DFT results

1. Lu$_{2}$Ba$_{2}$O$_{5}$ (P4/mmm), at p = 4 GPa: r2SCAN-L calculated band gap 2.1 eV
2. Sn$_{2}$Al$_{3}$RhY$_{3}$ (P$\bar{6}$2m): PBEsol+DMFT calculated band gap 0.0 eV